We ran r2SCAN on MgTiMoO6 [P42nm] and found that its electron effective mass is 1.80 electron masses.
When InTeS [P21/c] is calculated with r2SCAN+rVV10, the electron effective mass is 0.30 electron masses.
We ran r2SCAN+rVV10 on TcCs2Br2Cl4 [C2/m] and found that its electron effective mass is 19.00 electron masses.
We ran r2SCAN+rVV10 on Ra2OAtF [C2/m] and found that its electron effective mass is 0.29 electron masses.
When CoMn3P4O16 [Pm] is calculated with r2SCAN+U, the electron effective mass is 4.40 electron masses.
We ran r2SCAN+rVV10 on AlLaSe3 [C2/m] and found that its electron effective mass is 0.65 electron masses.
When ordered Sr0.5Ca0.5TiO3 [Pmc21] is calculated with r2SCAN, the electron effective mass is 1.00 electron masses.
When reznitskyite (VMgCaO4F) is calculated with r2SCAN, the electron effective mass is 5.90 electron masses.
When PuNiHgO6 [C2/c] is calculated with r2SCAN+U, the electron effective mass is 11.00 electron masses.
We ran r2SCAN on V2AmRb3O8 [P-3m1] and found that its electron effective mass is 22.00 electron masses.
When C16H20NiO10 [P-1] is calculated with r2SCAN+rVV10, the electron effective mass is 1.60 electron masses.
We ran r2SCAN+rVV10 on Bi4RuBr2 [C2/m] and found that its electron effective mass is 0.56 electron masses.
We ran r2SCAN on CaCl2 (calcium chloride) [Pbca] and found that its electron effective mass is 2.30 electron masses.
When UHBr6 [P-1] is calculated with r2SCAN+rVV10, the electron effective mass is 26.00 electron masses.
When Co(SO4)2 [P1] is calculated with r2SCAN+U, the electron effective mass is 25.00 electron masses.
When NaAuO2 (sodium aurate) [Cmcm] is calculated with r2SCAN, the electron effective mass is 0.82 electron masses.